DFT results

According to HSE06 hybrid DFT, triclinic Zn$_4$SeS$_3$F$_4$ (space group #1) has a calculated VBM–CBM gap of 3.10 eV.